Computed values

r2SCAN meta-GGA run on Ca3PbS4 [P4/mmm], 6 GPa finished: computed minimum direct energy gap = 1.234 eV
r2SCANh run on K2HgSnSSe3 [Cm] finished: computed minimum direct energy gap = 1.669 eV
r2SCANh run on ZnGeN2 [I-42d] finished: computed minimum direct energy gap = 2.804 eV; vs observed: ZnGeN2 (Pna21): band gap = 3.4 eV (direct)
AM05 run on LiCuInAlTe4 [I-4], uniaxial strain ε = +1% along [110] finished: computed minimum direct energy gap = 1.147 eV
HISS+SOC run on CdZn4Se2Te3 [R3m], uniaxial strain ∥ [1-100]: +2%, transverse dimensions constant finished: computed minimum direct energy gap = 1.149 eV, energy difference ΔE with respect to the unstrained lattice = 2.957 meV/atom, tension-positive uniaxial stress = 1.706 GPa
HSE06 hybrid DFT run on Mg3V2O8 [Cmce], uniaxial strain ε = +2.4% along [001] finished: computed minimum direct energy gap = 4.967 eV; vs observed: unstrained Mg3V2O8 (Cmce): optical gap = 3.85 eV (fundamental absorption boundary, optical absorption)
ωB97X run on MgZnSe2 [R-3m], -3.6% equibiaxial strain in (10-10), other strain components zero finished: computed minimum direct energy gap = 5.905 eV
B1WC run on In2SbGaAlAs5 [Cm] finished: computed minimum direct energy gap = 1.145 eV
AM05 run on RbNaMgO2 [C2/c], +3% equibiaxial strain in (001), other strain components zero finished: computed minimum direct energy gap = 2.357 eV
TM run on ZrTi2HfO8 [Cmmm], with the lattice vectors of ZrTi2GeO8 finished: computed minimum direct energy gap = 2.635 eV
DD-r2SCANH+SOC run on CaGaH5 [P21], +2% biaxial strain in the (001) plane finished: computed minimum direct energy gap = 5.000 eV
HSE06 hybrid DFT run on Cd2SiGePAs3 [P1] finished: computed minimum direct energy gap = 1.268 eV